Calculated properties

| Formula | Case | Method | Remark | In 1s XPS binding energy shift (initial-state approximation) referenced to the mean of all In sites in the defect-free film [eV] | Initial-state ΔBE(In 1s) vs. the same atom without the defect [eV] |
|---|---|---|---|---|---|
| amorphous InGaZnO4 of low density (5.24 g/cm³) | In atom (bonded to 5 O; to 4 O without the defect; 2.41 Å from the defect) at interstitial H (charge -1; as a hydroxyl; nearest metals In at 2.4 Å, In at 2.5 Å, Zn at 2.6 Å, Zn at 2.8 Å and Ga at 3.1 Å) | DFT (r2SCAN) | not checked against measurements; a learned potential made the glass; metals trap two of the electrons, and in HSE06 such forms are almost never as stable as charge +1; includes a lasting rearrangement of the glass; without the cell's charged background, about 0.2 eV higher per unit of positive charge; with the core hole its sign may differ | -0.29 | -0.47 |